{"compound": "K3Ba6Bi2SbO3", "space_group": "#12", "method": "SevenNet-l3i5 (machine-learned potential)", "transverse acoustic velocity vT in polycrystalline form [km s⁻¹]": 1.735, "Debye temperature ΘD from the average sound velocity [K]": 181.8}
{"compound": "In2AlGa2P3S3", "space_group": "#25", "method": "r2SCAN meta-GGA", "transverse acoustic velocity vT in polycrystalline form [km s⁻¹]": 2.709, "Debye temperature ΘD from the average sound velocity [K]": 314.7}